Compound, Functional, "Ta–Cl bond distance (reacting bond, first reactant) [Å]", "Ta-Cl Mayer BO (reacting bond, reactant 1)", "q(Ta) (Hirshfeld, reactant 1) [e]", "Bond distance d(H–O) (reactant 2, reacting bond) [Å]", Mayer bond order (MBO) of the reactive H–O bond in the second reactant
the gas-phase protolysis Ta(CH3)3Cl2 + CH3C(O)OH → Ta(CH3C(O)O)(CH3)3Cl + HCl, ωB97X-D3(BJ), 2.33, 1.11, 0.68, 0.97, 0.95